At the DFT (r2SCAN) level, monoclinic Ca3Cd2Ge4 [#12] shows a formation energy per atom of -0.51 eV/atom. According to DFT (PBEsol), trigonal Nb2TiGeC4 [#156] has a formation energy per atom of 0.14 eV/atom. According to DFT (PBEsol), tetragonal Ca2MgAu4Ga3 [#115] has a formation energy per atom of -0.60 eV/atom. At the DFT (r2SCAN) level, rhombohedral La2NiHgO6 [#148] shows a formation energy per atom of -2.23 eV/atom. At the hybrid DFT (HSE06) level, orthorhombic Cs2GeTe2 [#72] shows a formation energy per atom of -0.74 eV/atom. At the DFT (r2SCAN) level, cubic Ru2CoSi [#216] shows a formation energy per atom of -0.06 eV/atom. According to DFT (PBEsol), hexagonal ZrIrSi [#189] has a formation energy per atom of -1.14 eV/atom. According to PET-OMat-S (machine-learned potential), cubic Ba2ScAuS6 [#225] has a formation energy per atom of -1.08 eV/atom. At the DFT (r2SCAN) level, cubic TbPtP [#216] shows a formation energy per atom of -1.20 eV/atom. At the hybrid DFT (HSE06) level, hexagonal W2TiSe6 [#187] (remark: doubtful: it includes the strain energy of another functional's geometry) shows a formation energy per atom of -0.78 eV/atom. According to DFT (r2SCAN), hexagonal Hf6SnBi2 [#189] (P-62m order with 42% unlike pairs) has a formation energy per atom of -0.17 eV/atom. According to DFT (r2SCAN), rhombohedral Mg2In3MnS8 [#166] has a formation energy per atom of -1.04 eV/atom. At the DFT (PBEsol) level, CaFeNiSi2 [C2] shows a formation energy per atom of -0.62 eV/atom. According to vdW-DF2, trigonal TiNb2Si2C5 [#156] has a formation energy per atom of -0.11 eV/atom. At the DFT (PBEsol) level, cubic AlGaBr6 [#225] shows a formation energy per atom of -0.76 eV/atom. At the MACE-MPA-0 (machine-learned potential) level, Rh5Pd [P-3m1] shows a formation energy per atom of 0.02 eV/atom.